Computed values

We ran HSE06-D3(BJ) on r2SCAN+rVV10 geometries on a parallel bilayer of InSe in AbbA AbbA stacking (under a vertical pressure of 2 GPa, sites lettered from the bottom, anions in capitals) (remark: not checked against measurements; sensitive to the layer spacing, which this method didn't relax) and found that its energy (enthalpy) relative to AbbA BccB stacking is 265.89 meV per unit cell.